Computed values

r2SCAN+rVV10 run on α-cristobalite SiO2 (101) with silanol number αOH = 4.9 nm⁻² (single silanols), surface O atom (bonded to H and Si, and to Co of the adsorbate; level with the adsorbate-free surface's top heavy atom) beside the adsorbed product of the step O-Co(C5H5)* + HCOOH → O-Co(O2CH)* + CpH (earlier: CoCp2 binds at O-H and loses Cp as CpH), adsorbed at a surface density of 0.61 × 10¹⁴ per cm² (remark: the product may have lower forms) finished: length of the O–H bond = 0.97 Å, length of the O–Si bond = 1.67 Å, surface–adsorbate O–Co bond length = 2.06 Å